Pt2Fe5Pd3 (P2/m), on the lattice of Mn2Fe5Pd3 | HSE06 hybrid DFT (remark: doubtful: the cell isn't fully relaxed) | magnetic moment per atom: 1.84 μB/atom
Bi4S3Te3 (Cm), +3% biaxial strain parallel to (0001) | rev-vdW-DF2 (remark: doubtful: it relaxed to a cell whose proportions differ from the given one's by over 8%) | hole eff. mass (directional harmonic avg.): 0.225 m_e | strain energy: 12.26 meV atom⁻¹ | ⟨σ_∥⟩ (tension positive): 2.120 GPa
BaSr2MgTe4 (P2/m) | HSE06 hybrid DFT | calculated E_g: 2.14 eV
Sr2AuCuP2 (P-6m2) | GGA-PBEsol | bulk modulus B: 73 GPa
Be8CoIrAl2 (P-4m2), at a pressure of 3 GPa | r2SCAN meta-GGA | E_onset (α = 10 μm⁻¹): 1.098 eV | reflectivity at 589 nm: 47.81 % | 589 nm refractive index: 4.757 | extinction coefficient κ (λ = 589 nm): 1.822 | 193 nm refractive index: 2.091 | extinction coefficient κ (λ = 193 nm): 2.590
Ti3Co2NiSi3 (Amm2) | r2SCAN meta-GGA | atomic volume: 12.8 A^3/atom
BaBiCuS3 (Cmcm) | r2SCAN meta-GGA (remark: doubtful) | effective mass of electrons: 0.39 m_e
Mg2HgCdTe4 (P3m1) | mBEEF | hole eff. mass (directional harmonic avg.): 0.200 m_e | median optical transition energy: 4.582 eV
ZnSnGePAs (P1) | GGA-PBEsol | DOS within ~0.2 eV of E_F: 0.035 states/eV per atom | polycrystalline shear modulus in the Voigt-Reuss-Hill approximation: 35.88 GPa | Young's modulus (Voigt–Reuss–Hill average): 90.92 GPa | Hill-averaged Poisson ratio: 0.267 | longitudinal acoustic velocity (polycrystalline average): 4.484 km/s | S-wave velocity of the polycrystalline material: 2.529 km/s
Cs3H2F (P-3m1) | HSE06 hybrid DFT | crystallographic density D_x: 3.768 g cm⁻³ | average nearest-neighbor distance: 3.119 Å | a: 4.428 Å | c-axis length: 10.89 Å | minimum distance from Cs to any other atom: 3.069 Å
C16H24B2P2 (P-1), at 1 GPa | r²SCAN+D3(BJ) | hole eff. mass (directional harmonic avg.): 1.749 m_e
BaAg2CuF8 (I-4), at a pressure of 15 GPa | GGA-PBEsol | magnetic moment per atom: 0.07 μB/atom